Compound	System	Functional	Remark	Result
H2O2-driven Ga–As bond oxidation involving H3O⁺ in aqueous medium for a cluster mimicking GaAs (Ga(OH)2(H2O)-AsH2)	3 further explicit waters, etchant at 1 mol/L, its parts already together, an alternative to the lowest path found, one-step oxidation	LC-ωPBE-D3(BJ)/SMD//B3LYP-D4	this method missed its lab check; a closed shell was kept, though an open one is lower; the metal has fewer neighbors than in many solids, so may react far more easily than its film; the metal may hold too few waters; ωB97M-V's barriers on metals are below measured ones	activation free energy at 25 °C (largest rise from the reactants or any earlier minimum) 153.5 kJ/mol
aqueous cleavage of the Si-O bond of SiF3-OSi(CH3)3 (a cluster model of a silylated oxide or low-k film) by acid hydrolysis with H3O⁺	3 added explicit waters, c(etchant) = 1 mol/L, along the associative path	r2SCAN-D4/SMD//B3LYP-D4	this method missed its lab check	activation free energy at 25 °C (largest rise from the reactants or any earlier minimum) 70.5 kJ/mol; decadic logarithm of the Eyring–Polanyi rate per bond in s⁻¹ at 25 °C with etchant at 1 mol dm⁻³ 0.4
acid hydrolysis of the Si–N bond in the SiCN cluster model Si(CH2SiH3)(OH)2-NHSiH3 by aqueous H3O⁺	3 added explicit waters, c(etchant) = 1 mol/L, along the associative path	r2SCAN-D4/SMD//B3LYP-D4	this method missed its lab check; ωB97M-V's Si-N barriers are far below those from measured etch rates	activation free energy at 25 °C (largest rise from the reactants or any earlier minimum) 41.4 kJ/mol; decadic logarithm of the Eyring–Polanyi rate per bond in s⁻¹ at 25 °C with etchant at 1 mol dm⁻³ 5.5
acid hydrolysis of the Nb–O bond in the Nb2O5 cluster model NbO(OH)2-ONbO(OH)2 by aqueous H3O⁺	hydrolysis reaction, 3 additional explicit waters, etchant concentration 1 mol/L	ωB97M-V/SMD//B3LYP-D4	this method missed its lab check; rough, as its top isn't a saddle; the metal has fewer neighbors than in many solids, so may react far more easily than its film; the metal may hold too few waters; ωB97M-V's barriers on metals are below measured ones; forms with a further bridge, which can be much lower, were left out	activation free energy at 25 °C (largest rise from the reactants or any earlier minimum) 53.5 kJ/mol; decadic logarithm of the Eyring–Polanyi rate per bond in s⁻¹ at 25 °C with etchant at 1 mol dm⁻³ 3.4
wet-etch step in which aqueous OH⁻ breaks the B-N bond of the SiBN cluster model B(OH)2-NHSiH3	3 added explicit waters, c(etchant) = 1 mol/L, along the associative path	ωB97M-V/C-PCM//B3LYP-D4	this method missed its lab check	activation free energy at 25 °C (largest rise from the reactants or any earlier minimum) 59.4 kJ/mol; decadic logarithm of the Eyring–Polanyi rate per bond in s⁻¹ at 25 °C with etchant at 1 mol dm⁻³ 2.4
aqueous Si-Si cleavage reaction between HF and the Si(SiH3)2(OH)-SiH3 cluster model of silicon	6 additional explicit water molecules, 1 M etchant, associative pathway, not the lowest path found	LC-ωPBE-D3(BJ)/SMD//B3LYP-D4	this method missed its lab check	activation free energy at 25 °C (largest rise from the reactants or any earlier minimum) 117.6 kJ/mol
cleavage of the Hf–O bond by aqueous F⁻ in the Hf(OH)3-OHf(OH)3 cluster model of HfO2	pathway with the entering group first bound to the metal, at 1 M etchant with 3 more explicit waters	r2SCAN-D4/SMD//B3LYP-D4	this method missed its lab check; the metal has fewer neighbors than in many solids, so may react far more easily than its film; the metal may hold too few waters; ωB97M-V's barriers on metals are below measured ones; forms with a further bridge, which can be much lower, were left out	activation free energy at 25 °C (largest rise from the reactants or any earlier minimum) 45.6 kJ/mol; decadic logarithm of the Eyring–Polanyi rate per bond in s⁻¹ at 25 °C with etchant at 1 mol dm⁻³ 4.8
acid hydrolysis of the Ge–O bond in the GeO2 cluster model Ge(OH)F2-OGe(OH)3 by aqueous H3O⁺	3 additional explicit water molecules, 1 M etchant, associative pathway, not the lowest path found	r2SCAN-D4/SMD//B3LYP-D4	this method missed its lab check; probably too high, as the hydronium must stay beside the bond	activation free energy at 25 °C (largest rise from the reactants or any earlier minimum) 48.9 kJ/mol